The (1 1 0) surface plane of Fe1 Ni1 Pt2 (space group Pmmm) (d_slab = 8.6 Å) was studied in RPBE (remark: doubtful: it includes the strain energy of another functional's geometry), where its surface energy per unit area equals 1.66 J/m^2.
The (0 1 0) surface plane of Cd2 Mg1 Se1 Te2 (space group Cm) (d_slab = 6.7 Å) was studied in PET-OMAD-S (machine-learned potential), where its surface energy per unit area equals 0.32 J/m^2.